Calculated properties

| crystal | symmetry | case | functional | result |
|---|---|---|---|---|
| rubidium iron oxide Rb<sub>6</sub>Fe<sub>2</sub>O<sub>5</sub> | Cm | - | PBE+U | a-axis length 7.219 Å; lattice parameter b 12.11 Å; c 7.075 Å; interaxial angle β in the conventional cell 93.20 ° |
| GeSi<sub>2</sub>O<sub>6</sub> | C2 | +0.5% isotropic strain within the (100) plane | DFT (PBE) | a-axis length 8.780 Å; lattice parameter b 5.025 Å; c 5.614 Å; crystal density 3.014 g/cm^3; average distance from each atom to its closest neighbor 1.656 Å; shortest bond length from O to its first coordination sphere 1.638 Å |
| silver cobalt nickel fluoride AgCoNiF<sub>6</sub> | P4<sub>2</sub>nm | - | PBE+U | a-axis length 4.832 Å; c 9.924 Å |
| lead cadmium tin sulfide PbCdSn<sub>2</sub>S<sub>4</sub> | C2/m | -1.5% isotropic strain within the (100) plane | DFT (PBEsol) | a-axis length 13.49 Å; lattice parameter b 3.990 Å; c 6.968 Å; crystal density 6.164 g/cm^3; average distance from each atom to its closest neighbor 2.768 Å; shortest bond length from Cd to its first coordination sphere 2.740 Å |